DFT (r2SCAN) run on In-Ga-Zn oxide (amorphous, 1:1:2 metal atomic ratio), O atom (bonded to 1 Ga and 3 Zn; 3.32 Å from the defect) at an O vacancy (charge +2; the missing O was bonded to 2 In and 2 Zn; nearest metals Zn at 1.7 Å, In at 2.6 Å, Ga at 3.0 Å, Zn at 3.1 Å and Zn at 3.2 Å) (remark: not checked against measurements; a learned potential made the glass; includes a lasting rearrangement of the glass; without the cell's charged background, about 0.2 eV higher per unit of positive charge; with the core hole its sign may differ) finished: initial-state O 1s binding-energy shift (relative to its element's mean in the defect-free film) = 0.36 eV, initial-state O 1s binding-energy shift (relative to the same atom without the defect) = -0.04 eV
DFT-PBEsol run on rutile TiO2, (111) film at +1% biaxial strain, space group C2 (remark: not checked against measurements) finished: lowest zone-center optical phonon (24-atom cell, no LO-TO splitting) = 20 cm-1, highest zone-center optical phonon (24-atom cell, no LO-TO splitting) = 783 cm-1
LAK on r2SCAN geometries run on reduced-density amorphous InGaZnO4 (ρ = 5.24 g cm⁻³), O atom (neighbours Ga at 1.82 Å (which has 4 O), Zn at 2.03 Å (3 O), In at 2.12 Å (5 O); 3.04 Å from the defect) at an O vacancy (charge +1; the missing O was bonded to 1 Ga and 2 Zn; nearest metals Ga at 1.5 Å, Zn at 1.8 Å, Zn at 2.1 Å, Zn at 3.4 Å and Ga at 3.6 Å) (remark: a learned potential made the glass; this form is never the stable one in HSE06) finished: net s spin on the atom (in its PAW sphere) = 0.009 electrons, net p spin on the atom (in its PAW sphere) = 0.058 electrons
ωB97M(2)//PBE0-D3(BJ) run on the gas-phase reaction Ru(CO)4(NH3) → Ru(CO)4 + NH3 (remark: this method missed its lab check) finished: bond dissociation enthalpy at 298 K = 93.9 kJ/mol
DFT (r2SCAN) run on bixbyite Y2O3, Pd at the Y position, on the 8a site with 6 O neighbours at a mean 2.28 Å (remark: the spin is unsure) finished: local moment on the Pd atom (charge -1, in its PAW sphere) = 1.36 μB, local moment on the Pd atom (charge -2, in its PAW sphere) = 0.81 μB
r2SCAN+rVV10 run on native oxide of molybdenum, modeled as amorphous MoO3 with 4.1 OH per nm², reaction MoCl5 → MoCl4* + Cl* at a full inhibitor layer of 3-hexyne (bound by hexyne + H* → C6H11*; 2.7 per nm²), less one molecule per cell,, 1.46 nm² cell (remark: one patch of a glass that a learned potential made) finished: Bader charge of the reacting O atom at the transition state = -0.94 e, Bader charge of the reacting Cl atom at the transition state = -0.55 e
rev-vdW-DF2 run on reaction RhCp(CO)2* + H* → Rh(CO)2* + CpH* on Si-terminated MnP-type RhSi(011) (axes b < a < c) (remark: this method missed its lab check; the path may rise further; a lower path, on which other bonds change too, may exist; only an estimate, as no saddle converged) finished: activation barrier from the separately adsorbed reactants = 0.98 eV
scalar-relativistic LDA run on pair of neutral N and Cl atoms in vacuum, lowest electronic state found, relative to the separate atoms (remark: not checked against measurements) finished: interaction energy (0.1 Å apart) = 8938.2 eV, interaction energy (0.125 Å apart) = 6282.3 eV, interaction energy (0.15 Å apart) = 4649.9 eV, interaction energy (0.2 Å apart) = 2793.5 eV, interaction energy (0.25 Å apart) = 1784.7 eV, interaction energy (0.3 Å apart) = 1184.3 eV
ωB97M-V//ωB97X-D3(BJ) run on reaction HfF2(OH)(g) + e⁻ → HfF2(g) + OH⁻(g) (remark: not checked against measurements; the spin-orbit correction may lower a closed shell slightly too much) finished: thermochemical threshold energy at 0 K = 3.72 eV
DFT (r2SCAN) run on α-quartz SiO2 (No. 154), F interstitial next to As at the Si position, charge 0 (remark: such values missed their lab check) finished: initial-state O 1s binding-energy shift from the perfect crystal (one atom 3.2 Å from the defect's centre, the lower in value of 2 sorts there) = -0.36 eV, initial-state O 1s binding-energy shift from the perfect crystal (one atom 3.2 Å from the defect's centre, the higher in value of 2 sorts there) = 0.07 eV, initial-state Si 2p binding-energy shift from the perfect crystal (one atom 3.5 Å from the defect's centre) = 0.22 eV, initial-state O 1s binding-energy shift from the perfect crystal (one atom 3.5 Å from the defect's centre) = -0.05 eV, initial-state Si 2p binding-energy shift from the perfect crystal (one atom 3.6 Å from the defect's centre) = -0.07 eV, initial-state Si 2p binding-energy shift from the perfect crystal (one atom 3.8 Å from the defect's centre) = -0.18 eV
DFT (r2SCAN) run on β-Si3N4, antisite Si on the N sublattice next to O at the N position, charge 0, on the N site with 3 Si at 1.73 to 1.74 Å (remark: such values missed their lab check; the frozen core may make Si's shifts 10 to 20% too large) finished: initial-state Si 2p binding-energy shift from the perfect crystal (one atom 1.0 Å from the defect's centre) = -3.69 eV, initial-state Si 2p binding-energy shift from the perfect crystal (one atom 1.3 Å from the defect's centre) = -0.23 eV, initial-state Si 2p binding-energy shift from the perfect crystal (one atom 2.2 Å from the defect's centre) = -0.93 eV, initial-state Si 2p binding-energy shift from the perfect crystal (one atom 2.3 Å from the defect's centre) = 0.90 eV, initial-state Si 2p binding-energy shift from the perfect crystal (one atom 2.8 Å from the defect's centre) = -0.65 eV, initial-state Si 2p binding-energy shift from the perfect crystal (one atom 3.4 Å from the defect's centre) = 0.51 eV
HSE06 + Boltzmann transport with a constant mean free path run on monoclinic Co2Al9 (No. 14), r2SCAN structure, axes a < b < c (remark: not checked against measurements) finished: transverse orbital magnetoresistance Δρ/ρ (averaged over three axes, with field times mean free path at 100 T nm) = 3.0 %, transverse orbital magnetoresistance Δρ/ρ (averaged over three axes, with field times mean free path at 1000 T nm) = 64 %, longitudinal orbital magnetoresistance Δρ/ρ (averaged over three axes, with field times mean free path at 100 T nm) = 1.5 %, longitudinal orbital magnetoresistance Δρ/ρ (averaged over three axes, with field times mean free path at 1000 T nm) = 29 %
ωB97M-V/SMD//B3LYP-D4 with 12 explicit outer waters run on aqueous-phase [SnCl2(OH)2(H2O)2], octahedral, singlet finished: total intrinsic atomic orbital charge on the outer waters = 0.20 e
HSE06 ΔSCF on r2SCAN+rVV10 geometries run on amorphous Al2O3 surface with OH at an areal density of 7.2 nm⁻², O atom (bonded to C and Ti, and to Al of the surface) of intact adsorbed Ti(OMe)4, coverage 0.90 per nm² (remark: its lab check passed, but had no case like this; one small patch, and a learned potential made the glass; the surface is metastable, as it has a lower form) finished: core-level O 1s binding energy (from the vacuum level of the adsorbate-free surface, calibrated to one measured line) = 537.64 eV, core-level O 1s binding-energy shift (relative to the substrate's own line) = 1.65 eV
transition-state theory on rev-vdW-DF2//r2SCAN+rVV10 run on pristine Ru(0001), WF6 adsorbed, 1.01 nm² cell, gas at 10 Pa (remark: this method missed its lab check on desorption) finished: log10 of the equilibrium fractional coverage by the intact molecule, ignoring reactions (250 °C) = -7.7
rev-vdW-DF2 run on adlayer of acac on Sc/Si-terminated ScSi(010) (axes c < a < b), 1.16 nm² cell, acac: acetylacetonate finished: work function (0.9 per nm²) = 3.14 eV, mean Bader charge per adsorbate (0.9 per nm²) = -1.31 e, work function (2.6 per nm²) = 2.85 eV, mean Bader charge per adsorbate (2.6 per nm²) = -0.97 e, work function (3.4 per nm²) = 2.60 eV, mean Bader charge per adsorbate (3.4 per nm²) = -0.89 e
r2SCAN ΔSCF run on β-Ga2O3 (C2/m), C on O's site next to interstitial H, charge +1, on the O site with 3 Ga at 1.84 to 1.94 Å, atom: C with 1 O at 1.61 Å and 3 Ga at 1.93 to 1.98 Å, part of the defect (remark: such values missed their lab check; less sure, as charge may have moved towards the hole) finished: core-level C 1s binding-energy shift (relative to interstitial C at charge +4) = -7.88 eV, final-state (screening) part of the C 1s shift (relative to interstitial C at charge +4) = -0.90 eV
HISS run on oxygen vacancy close to the Si(001)–SiO2 interface in structural model 2, 1.4 Å into the Si from interface 1, total charge 0, reaction: Si-Si + H2O → Si-OH + H-Si (remark: one path at one site in one model; may include a change elsewhere in the stack; not checked against measurements) finished: forward barrier = 1.48 eV, reverse barrier = 1.51 eV, reaction energy (final less initial state) = -0.03 eV
r2SCAN on HSE06 geometries run on c-Si, Hf interstitial, charge +1, spin 3/2, about Td symmetry, nucleus: Si with 4 Si at 2.32 to 2.46 Å and 1 Hf at 2.52 Å, 2.52 Å from the atom with the most spin, mean of 4 alike finished: net spin on the atom (in its Voronoi cell) = 0.069 electrons
RPBE on rescaled rev-vdW-DF2 geometries run on F_Si in TaSi2(10-12) (Si termination, depth 1.9 Å), F relaxes off the site (remark: the same calculation in rev-vdW-DF2 missed its lab check on pure metals) finished: substitution energy (F taken from gaseous HF minus ½ H2, Si returned to solid Si) = 1.81 eV, segregation energy (from the like site 4.2 Å deep, negative if this site is favored) = -1.56 eV
CCSD(T)//ωB97X-D3(BJ) run on dissociative ionization of gaseous MoCl2(OH) into MoCl(OH) + Cl⁺ + 2 e⁻ by electron impact (remark: not checked against measurements) finished: thermochemical threshold energy at 0 K = 17.03 eV
r2SCAN+rVV10//rev-vdW-DF2 run on splitting of Co(CH2CHCH2)(CO)2* into co-products Co(CH2CHCH2)(CO)* and CO* on the (0001) face of cobalt (remark: the same calculation in rev-vdW-DF2 missed its lab check; its magnetic state may differ from rev-vdW-DF2's; the saddle has no imaginary mode on a rigid slab; the top lies below the separated reactants or products) finished: activation barrier from the adsorbed reactant = -0.01 eV
B3LYP-D4/C-PCM run on the first transition state in the aqueous cleavage of the Ge-H bond of Ge(SiH3)3-H (a cluster model of SiGe) by F⁻, 3 further explicit waters, etchant at 1 mol/L, direct path with no adduct; at this point: Ge-F forms, Ge-O forms and Ge-H breaks finished: Ge-H distance (bond to the leaving group) = 2.979 Å, magnitude of the imaginary frequency = 82 cm-1
r2SCAN ΔSCF run on metal-insulator-metal stack (amorphous SiO2, TiN(001) electrodes, O excess of 1.7 atoms/nm²), Si atom (bonded to 3 O at 1.62 to 1.72 Å and 1 Si at 2.36 Å; 1.3 Å from the defect's centre; 3.5 Å into the amorphous SiO2 from the electrode's outer plane) at an O vacancy (3.8 Å into the amorphous SiO2 from the electrode's outer plane) in a stack (remark: atoms' shifts narrowly missed their lab check; one small model of the interface; the oxide's binding energies are probably too high) finished: core-level Si 2p binding energy (from the Fermi level, calibrated to one measured line) = 102.98 eV